Crystal, Case, Method, H-In bond distance at the defect in the 64-site cell with one k-point [Å], Total spin magnetic moment [Bohr magnetons]
zinc-blende CdTe, "Hᵢ–In_{Cd} complex, charge state 0, C_3v symmetry", r²SCAN, 1.775, 0